Crystal	Space group	Case	Method	Density of states within about 0.2 eV of the Fermi level [states/eV per atom]
CaNiAgGe (100)	P4/nmm	9.8 Å slab	DFT-PBEsol	0.554